α-cristobalite SiO$_{2}$(101) with a single-silanol density of 4.9 nm⁻², band of the symmetric Ga-C stretch of CH3 bonded to Ga (mixed with the Ga-O stretch of O bonded to Ga and Si; motion of the slab's own bonds; 2 modes per cell) at the reacting site after the step O-SiMe3* + GaMe3 → O-GaMe2* + SiMe4 (earlier: SiMe3(NMe2) binds at O-H and loses NMe2 as HNMe2), 1.6 nm² cell by rev-vdW-DF2 (remark: not checked against measurements; the product may have lower forms; less sure, as it couples to atoms that were held) -> infrared band strength per cell for out-of-plane polarisation 11 km/mol